First-principles data

Within r2SCAN, rutile-type chromium dioxide(100) surface (8.8 Å thin film) is found to have a magnetization M of 0.7 μB/atom.

Within HSE06, the (010) surface of MgCdS2 (space group Pmc21) (21.1 Å film) is found to have a surface energy of 0.4 J m-2.

Re substituting for Pb in rock-salt PbTe (space group Fm-3m) (12.5% Re) was studied in r2SCAN (remark: doubtful: the moment doesn't fit the electron count, so bands are partly filled on this k-mesh), where its calculated occupied-unoccupied gap equals 0.000 eV.

Sc$_{2}$ZrN$_{3}$(001) surface (space group #71) (19.1 Å thin film) was studied in HSE06, where its DOS near E$_{F}$ (about ±0.2 eV) equals 0.207 states/eV per atom.

Within r2SCAN, BaMgAsF(100) surface (space group #129) (6.5 Å thin film) is found to have a surface energy of 0.9 J m-2.

Within N12, Zn$_{5}$S$_{3}$Se$_{2}$(100) surface (space group #44) (3.9 Å thin film) is found to have an ionization energy of 5.9 eV.

MgCdZn$_{2}$O$_{4}$ (space group #25) was studied in TM, where its calculated max. energy gap near E$_{F}$ equals 0.702 eV and its calculated occupied-unoccupied gap equals 0.702 eV.

A (111) surface slab of TiAl$_{3}$ (titanium trialuminide) (roughly 11 Å in thickness, outermost Al sites occupied by Pt) was studied in BEEF-vdW, where its calculated band-gap energy equals 0.0 eV.

A neutral As-on-In antisite in InGa3P3As (space group R3m) (32-atom cell, from the pure elements) was studied in r2SCAN+rVV10, where its defect formation energy equals 1.6 eV.

Ti$_{6}$CN$_{2}$(001) surface (space group #136) (18.2 Å thin film) was studied in r2SCAN, where its DOS near E$_{F}$ (about ±0.2 eV) equals 0.654 states/eV per atom.

Within r2SCAN, a Cd dopant on a Sc site in Sc$_{2}$In$_{2}$GaN$_{5}$ (space group #71) (1-in-6 replacement) is found to have a total spin magnetic moment of the cell of 0.957 Bohr magnetons and a maximum local spin moment of 0.139 Bohr magnetons.

A (110) film of YPd2Sn (about 7 Å thick, with Rh for the outermost Pd) was studied in HSE06, where its calculated band-gap energy equals 0.0 eV.

A Ti dopant on a Sn site in Pd$_{6}$SnTe$_{2}$ (space group #8) (1-in-4 replacement) was studied in HSE06, where its DOS near E$_{F}$ (about ±0.4 eV) equals 0.338 states/eV per atom.

Neutral S on the Mo site in WMo$_{2}$SnS$_{8}$ (space group #187) (48-atom supercell, referenced to the pure elements) was studied in SevenNet-0+D3(BJ) (machine-learned potential), where its defect formation energy equals 4.7 eV.

Within PET-OMat-S (machine-learned potential), PtGaAl$_{4}$(110) surface (space group #141) (10.5 Å thin film) is found to have a surface energy of 1.1 J m-2.

SrRuP$_{2}$O$_{8}$ (space group #12) was studied in LDA, where its maximum local spin moment equals 1.349 Bohr magnetons.

A Pt dopant on a Rh site in NbRhSi (space group #62) (1-in-8 replacement) was studied in SevenNet-0 (machine-learned potential), where its energy of substitution equals 0.1 eV.

Within LDA, BaCaScTaO6 (space group F-43m) (remark: doubtful: the cell and its end members may not have kept one structure) is found to have a mixing energy relative to Ba$_{2}$ScTaO$_{6}$ and Ca$_{2}$ScTaO$_{6}$ in the Fm-3m structure of 11.29 meV atom⁻¹.

Within PBEsol, HfS3 (space group P21/m) is found to have a calculated max. energy gap near E$_{F}$ of 1.006 eV and a calculated occupied-unoccupied gap of 1.006 eV. Experimentally, it has an optical gap of 2.8 eV (ZrSe3 type, optical absorption).

IrNiCu$_{2}$(110) surface (space group #99) (7.4 Å thin film) was studied in MGGAC, where its vacuum work function equals 5.0 eV.

Within OFR2, a neutral missing Mo atom in W$_{3}$Mo$_{3}$Al$_{2}$ (space group #155) (32-atom supercell, referenced to the pure elements) (remark: doubtful: it includes the strain energy of another functional's geometry) is found to have a defect formation energy of 3.6 eV.

Within HSE06, a Ru dopant on a Co site in MnCoGe (space group #194) (1-in-12 replacement) (remark: doubtful: it includes the strain energy of another functional's geometry) is found to have an energy of substitution of -0.4 eV.

Within optB88-vdW, Ti$_{3}$Se$_{4}$(010) surface (space group #12) (5.2 Å thin film) is found to have a vacuum work function of 4.8 eV.

An Ag dopant on a Pd site in Pd$_{2}$B (space group #58) (1-in-16 replacement) was studied in HISS, where its DOS near E$_{F}$ (about ±0.4 eV) equals 0.201 states/eV per atom.